Computed values

formula	symmetry	case	theory	remark	result
WRhPtNi(100) slab	No. 119	film thickness 5.7 Å	DFT-r2SCAN	-	D(E) averaged from about 0.2 eV below to about 0.2 eV above E_F 1.102 states/eV per atom
ScPd7Ge2(100) slab	No. 139	film thickness 4.0 Å	DFT-PBEsol	doubtful	D(E) averaged from about 0.2 eV below to about 0.2 eV above E_F 0.455 states/eV per atom
Nb2Ru(10-10) slab	No. 164	film thickness 7.8 Å	DFT-r2SCAN	-	D(E) averaged from about 0.2 eV below to about 0.2 eV above E_F 0.960 states/eV per atom
ordered Mg0.8Zn0.2Rh(110) slab	No. 123	film thickness 6.5 Å	r²SCAN+SOC	doubtful	D(E) averaged from about 0.2 eV below to about 0.2 eV above E_F 0.881 states/eV per atom
Hf4O	-	(010)-oriented film, about 14 Å thick, with titanium in place of the outermost hafnium	DFT-HSE06	-	D(E) averaged from about 0.2 eV below to about 0.2 eV above E_F 0.352 states/eV per atom; spin polarization around the Fermi energy -10.99 %; highest spin moment of any atom 1.134 μ_B
Zr5In3	-	(110)-oriented film, ~8 Å thick ({101} of the parent tetragonal lattice), outermost In replaced by Ga	HSE12	-	D(E) averaged from about 0.2 eV below to about 0.2 eV above E_F 0.794 states/eV per atom
Ba2MnO4	I4/mmm	-	r²SCAN+rVV10	not the ground state	D(E) averaged from about 0.2 eV below to about 0.2 eV above E_F 0.122 states/eV per atom; spin polarization around the Fermi energy 72.08 %; highest spin moment of any atom 2.615 μ_B
PuRu(110) slab	No. 221	film thickness 7.0 Å	DFT-r2SCAN	doubtful	D(E) averaged from about 0.2 eV below to about 0.2 eV above E_F 1.635 states/eV per atom; spin polarization around the Fermi energy 55.16 %; highest spin moment of any atom 5.278 μ_B